Computed values

(11-20) CdHgSSe surface in R3m, rhombohedral, 6.3 Å film by HSEsol -> calculated band gap 2.06 eV